DFT results

Formula  Symmetry  System  Method  Remark  Result
monoclinic HfO2  P21/c  vacancy of O, on the O site with 3 Hf neighbours at a mean 2.08 Å, net spin 0 μB at charge +2 and 1 μB at charge +1  HSE06 + one-dimensional multiphonon theory  other routes probably dominate; such values missed their lab check badly, and real capture can be far faster  direct NMP electron capture cross section, 300 K, charge state +2 4.1e-16 cm²; direct NMP electron capture cross section, 150 K, charge state +2 2.7e-16 cm²; direct NMP electron capture cross section, 450 K, charge state +2 6.4e-16 cm²; Cn (300 K, direct multiphonon capture, defect charge q = +2 before capture) 3.9e-09 cm³/s; activation energy of the electron capture cross-section near 300 K, charge state +2 0.03 eV
alpha-aluminium oxide  -  Ir substituting for Al, net spin 1 μB at charge +1 and 0 μB at charge 0  r2SCAN + one-dimensional multiphonon theory with HSE06 coupling  such values missed their lab check badly, and real capture can be far faster  hole-capture cross section of the 0 charge state at 300 K, direct multiphonon process 2e-17 cm²